compound	symmetry	system	method	result
Be3Zn2Te5	#36	interstitial hydrogen atom	the study of a defect in HSE06 (with r2SCAN's lattice and size correction)	donor ionisation energy EC − ED calculated with HSE06 2.02 eV; defect acceptor charge transition level (CTL) relative to EV from the HSE06 hybrid functional 0.51 eV; deepest defect energy level above the VBM or below the CBM, whichever is closer (DFT-HSE06) 0.51 eV; HSE06 defect formation energy of interstitial hydrogen in the +1 charge state (Fermi level at the VBM, H2 gas reservoir) 1.55 eV
Sn3O2F2	#36	interstitial hydrogen atom	the study of a defect in HSE06 (with r2SCAN+rVV10's lattice and size correction)	donor ionisation energy EC − ED calculated with HSE06 0.61 eV; defect acceptor charge transition level (CTL) relative to EV from the HSE06 hybrid functional 0.80 eV; deepest defect energy level above the VBM or below the CBM, whichever is closer (DFT-HSE06) 0.61 eV; HSE06 defect formation energy of interstitial hydrogen in the +1 charge state (Fermi level at the VBM, H2 gas reservoir) 0.85 eV
Cs3Cu3Mg2CdTe6	F222	Te vacancy	the study of a defect in HSE06 (with r2SCAN's lattice and size correction)	donor ionisation energy EC − ED calculated with HSE06 1.97 eV; defect acceptor charge transition level (CTL) relative to EV from the HSE06 hybrid functional 2.32 eV; deepest defect energy level above the VBM or below the CBM, whichever is closer (DFT-HSE06) 0.54 eV
Cu2SiSeS2	#36	interstitial hydrogen atom	the study of a defect in HSE06 (with r2SCAN's lattice and size correction)	donor ionisation energy EC − ED calculated with HSE06 1.47 eV; defect acceptor charge transition level (CTL) relative to EV from the HSE06 hybrid functional 0.84 eV; deepest defect energy level above the VBM or below the CBM, whichever is closer (DFT-HSE06) 0.84 eV; HSE06 defect formation energy of interstitial hydrogen in the +1 charge state (Fermi level at the VBM, H2 gas reservoir) 1.03 eV
ZnLaSrSbO6	#7	oxygen monovacancy	the study of a defect in HSE06 (with r2SCAN's lattice and size correction)	donor ionisation energy EC − ED calculated with HSE06 1.75 eV; HSE06-calculated depth of the deepest anion vacancy defect level, measured from the nearer of the VBM and CBM 1.75 eV
Ta3Lu2Ba6TlO18	#87	oxygen monovacancy	the study of a defect in HSE06 (with r2SCAN's lattice and size correction)	donor ionisation energy EC − ED calculated with HSE06 2.00 eV; HSE06-calculated depth of the deepest anion vacancy defect level, measured from the nearer of the VBM and CBM 2.00 eV
c-BP	-	interstitial hydrogen atom	the study of a defect in HSE06 (with r2SCAN's lattice and size correction)	donor ionisation energy EC − ED calculated with HSE06 0.74 eV; deepest defect energy level above the VBM or below the CBM, whichever is closer (DFT-HSE06) 0.74 eV
Be2HgTe3	#119	interstitial hydrogen atom	the study of a defect in HSE06 (with r2SCAN+rVV10's lattice and size correction)	donor ionisation energy EC − ED calculated with HSE06 1.33 eV; defect acceptor charge transition level (CTL) relative to EV from the HSE06 hybrid functional 0.54 eV; deepest defect energy level above the VBM or below the CBM, whichever is closer (DFT-HSE06) 0.54 eV; HSE06 defect formation energy of interstitial hydrogen in the +1 charge state (Fermi level at the VBM, H2 gas reservoir) 1.41 eV